Ba2TeO (P4/mmm, No. 123)
functional: OFR2
remark: doubtful: the cell and its end members may not have kept one structure
E_mix (ref. BaO and BaTe, both Fm-3m): 538.9 meV atom⁻¹

Ba4Te3O (Pm-3m, No. 221)
functional: DFT-r2SCAN
remark: doubtful: the cell and its end members may not have kept one structure
E_mix (ref. BaO and BaTe, both Fm-3m): 337.0 meV atom⁻¹